Calculated properties

Task: estimate the r²SCAN+rVV10 result for non-polar orthorhombic Hf0.5Zr0.5O2 (space group Pbcn) doped with 3.12 cat.% Zn and charge-balanced by oxygen vacancies on 1.56% of oxygen sites (stress-free, one quasi-random Zr16Hf15ZnO63 cell) (remark: not checked against measurements).
Answer: shortest edge of the pseudocubic cell 4.978 Å, middle edge of the pseudocubic cell 5.187 Å and longest edge of the pseudocubic cell 5.633 Å

Task: estimate the PBE0-D3(BJ)//ωB97X-D3(BJ) result for the gas-phase dissociative electron attachment e⁻ + tBuCHO → tBu + HCO⁻ (parent molecule: 2,2-dimethylpropanal) (remark: not checked against measurements).
Answer: thermochemical threshold energy at 0 K 3.03 eV